Formula & Symmetry & Case & Theory & Result \\
\hline
Hf1 K2 Li2 Se4 & C2/m, #12 & - & HSE06 hybrid DFT & calculated Eg 1.90 eV \\
B2 Ga1 In1 N4 & Amm2, #38 & +1.2% uniaxial strain along [010] & GGA-PBEsol & elastic strain energy 1.314 meV/atom; applied uniaxial stress (σ > 0 for tension) 3.756 GPa \\
ordered MgS0.8Te0.2 & I-4m2, #119 & - & HISS & min. optical phonon freq. at Γ (imag. as negative) 55.00 cm-1 \\
Bi1 N1 Y2 & P4/nmm, #129 & -1% biaxial strain in the (110) plane & HSE06 hybrid DFT & min. optical phonon freq. at Γ (imag. as negative) 51.08 cm-1 \\